Calculated properties

Ag2Au2Sn (Cm) | r2SCAN meta-GGA | formation energy per atom: -0.03 eV per atom
Cu2SnGeO6 (Pmm2) | DFT-LDA (remark: not the ground state) | density of states within about 0.4 eV of the Fermi energy: 0.355 states/eV per atom | near-E_F spin polarization: -14.26 % | largest single-site spin moment (m_max): 0.272 Bohr magnetons